Calculated properties

Calculations on an ordered monolayer of the carboxylic acid C8H8O2 (R-COOH → RCOO* + ½ H2, R = benzyl) on clean Rh(111) (grafting density 3.22 molecules/nm², 1 per simulation cell) with r2SCAN+rVV10 on rev-vdW-DF2 geometries (remark: not checked against measurements) yield a reaction energy per molecule (from the uncoated surface and the gas, negative if favourable) of -1.60 eV and a work function of the uncoated surface of 5.25 eV.

With BEEF-vdW on rev-vdW-DF2 geometries, we obtain for an ordered monolayer of the carboxylic acid C13H10O2 (R-COOH → RCOO* + H*, R = biphenyl-4-yl, H* on a surface anion) on rutile SnO2, clean (110) surface (grafting density 3.11 molecules/nm², 2 per simulation cell) (remark: not checked against measurements; sensitive to the slab's thickness) a reaction energy per molecule (from the uncoated surface and the gas, negative if favourable) of -2.41 eV.

With BEEF-vdW on rev-vdW-DF2 geometries, we obtain for an ordered monolayer of the carboxylic acid C8H8O2 (R-COOH → RCOO* + H*, R = benzyl, H* on a surface anion) on pristine m-HfO2(-111) (grafting density 4.58 molecules/nm², 2 per simulation cell) (remark: not checked against measurements) a reaction energy per molecule (from the uncoated surface and the gas, negative if favourable) of -1.78 eV.